Calculated properties

formula  symmetry  case  theory  remark  result  expt.
O2Si  P6322  +1.12% shear strain between [11-20] and [1-100]  r2SCAN meta-GGA  doubtful: the cells may differ in a second way, such as a distortion that only some of them made, so their differences needn't come from the stated change  average high-frequency dielectric constant 2.089  unstrained O2Si (phase not stated): electronic permittivity = 2.37
CaGaGeH  P3m1  on the lattice of CaAlGeH  HSE06 hybrid DFT  -  calculated lowest direct bandgap 1.495 eV  -
Cs3KH4  Cmmm  -  DFT-LDA  -  formation energy from the elements -0.1 eV/atom  -
InNi2Pt3  P4/mmm  -  PET-OMat-S (machine-learned potential)  -  lowest ω_opt(Γ) (< 0 if imaginary) 62.02 cm^-1  -